Calculated properties

| Formula | Space group | System | Functional | Result |
|---|---|---|---|---|
| rhombohedral ordered In<sub>0.5</sub>Ga<sub>0.5</sub>P<sub>0.5</sub>Sb<sub>0.5</sub> | R3m | - | MACE-MPA-0 (machine-learned potential) | lowest optical phonon at the zone centre (negative if imaginary) 47.40 cm⁻¹ |
| trigonal BrPTi | P3m1 | -1% (0001) biaxial strain | GW (G₀W₀@PBE) | calculated smallest direct gap 1.805 eV |